With r²SCAN, we obtain for ZrHf3B4 (Pm) a density of 10.64 g/cm³, a cohesive energy of 6.99 eV/atom and a states at Fermi level of 0.40 per eV per atom.
Calculations on CaCu2O4 (Pbcm) with r²SCAN+U yield a density of 4.82 g/cm³ and an energy above competing phases of 22 meV/atom.
With r²SCAN, we obtain for Hg3Tl2S4 (P-43m) a density of 7.11 g/cm³, an energy above competing phases of 343 meV/atom, a cohesive energy of 1.90 eV/atom and a states at Fermi level of 0.24 per eV per atom.
With r²SCAN, we obtain for Bi2SeS2 (Pnma) a density of 6.87 g/cm³, an energy above competing phases of 14 meV/atom and a cohesive energy of 3.02 eV/atom.
Calculations on CaSc2O3 (Immm) with r²SCAN yield a density of 4.20 g/cm³, an energy above competing phases of 128 meV/atom, a cohesive energy of 6.21 eV/atom and a states at Fermi level of 0.33 per eV per atom.
With r²SCAN, we obtain for FeMnMo6V2 (R3m) a density of 8.93 g/cm³, an energy above competing phases of 110 meV/atom, a cohesive energy of 5.09 eV/atom and a states at Fermi level of 0.54 per eV per atom.
Calculations on AlTc3Sc2 (P63/mmc) with r²SCAN yield a density of 6.76 g/cm³, an energy above competing phases of -20 meV/atom, a cohesive energy of 5.52 eV/atom and a states at Fermi level of 0.63 per eV per atom.
With HSE, we obtain for Ga11O15N (P1) a density of 6.07 g/cm³ and an energy above competing phases of 46 meV/atom.
With r²SCAN+rVV10, we obtain for Sb2TeS2 (R-3m) a density of 5.36 g/cm³, an energy above competing phases of 109 meV/atom and a cohesive energy of 3.00 eV/atom.
Calculations on Ir2TiMg (Fm-3m) with r²SCAN yield a density of 13.02 g/cm³ and a cohesive energy of 6.02 eV/atom.
Calculations on MgGe4Te5 (I4) with r²SCAN+rVV10 yield a density of 5.95 g/cm³ and a cohesive energy of 3.27 eV/atom.
With r²SCAN+rVV10, we obtain for GaAgGeSiP4 (I-4) a density of 4.19 g/cm³, an energy above competing phases of 14 meV/atom and a cohesive energy of 3.85 eV/atom.
With r²SCAN, we obtain for LaIrB (P42/mmc) a density of 9.19 g/cm³, an energy above competing phases of 394 meV/atom, a cohesive energy of 6.13 eV/atom and a states at Fermi level of 0.74 per eV per atom.
Calculations on YB (R-3m) with r²SCAN+rVV10 yield a density of 4.85 g/cm³, an energy above competing phases of 60 meV/atom and a cohesive energy of 5.75 eV/atom.
With r²SCAN+rVV10, we obtain for Nb3Er3Sr4Ba2O18 (P-3) (no spin) a density of 6.62 g/cm³.
Calculations on Be2Li2AsP (P4/nmm) with r²SCAN yield a density of 2.78 g/cm³, an energy above competing phases of 5 meV/atom and a cohesive energy of 3.45 eV/atom.